Calculated properties

| formula | system | method | remark | Arrhenius activation energy of the surface reaction starting from the adsorbed state at 250 °C [eV] | log10[k(250 °C)/s⁻¹] for the adsorbed precursor state reacting | log kb (base 10, backward reaction, s⁻¹) at 250 °C | log10 of the fraction of impinging molecules that react at 250 °C |
|---|---|---|---|---|---|---|---|
| amorphous SiO2 with 4.1 OH per nm² | reaction O-H* + HfCp(OMe)3 → O-Hf(C5H5)(OMe)2* + MeOH (HfCp(OMe)3 = (cyclopentadienyl)trimethoxohafnium) at a full inhibitor layer of acetic acid (bound by AcOH + OH* → C2H3O2* + H2O; 3.4 per nm²), less one molecule per cell,, 1.45 nm² cell, gas at 10 Pa | transition-state theory on HSE06-D3(BJ)//r²SCAN+rVV10 | not checked against measurements; one patch of a glass that a learned potential made; the slab has a lower form; with estimated vibrations | 0.40 | 9.3 | 7.5 | -3.1 |